Simulation summary

HISS predicts that an O vacancy holding two H in amorphous InGaZnO4 of low density (4.75 g/cm³) (8 sampled sites that can trap electrons, Fermi level at the conduction band minimum) (remark: a learned potential made the glass; not checked against measurements) has a fraction of sites with thermodynamically stable charge state 0 of 75 % and a fraction of sites with thermodynamically stable charge state +2 of 25 %.